- C$_{16}$H$_{18}$Cu$_3$N$_2$O$_{18}$P$_4$ (space group P-1): r2SCAN+rVV10 E$_{exfol}$ 27.0 meV Å⁻², exfoliation energy per atom 37 meV per atom, single-layer ionization energy (IE) 5.49 eV, electron affinity (EA) of a single layer 3.87 eV, monolayer thickness between outermost atomic centers 8.82 angstrom